Simulation summary

[r2SCAN on HSE06 geometries] wurtzite gallium(III) nitride (P6_3mc, #186), defect pair of P at the N position and a N vacancy defect, charge 0, spin 1/2, about Cs symmetry, nucleus: Ga with 3 N at 1.96 to 1.97 Å and 1 Ga at 2.65 Å, 3.2 Å from the atom with the most spin (remark: the isotropic part lacks core polarization; in a test radical the isotropic part was over 25% off the all-electron value): gallium-69 contact hyperfine constant = 506 MHz, ⁶⁹Ga anisotropic hyperfine parameter b (A∥ = a + 2b) = 27.5 MHz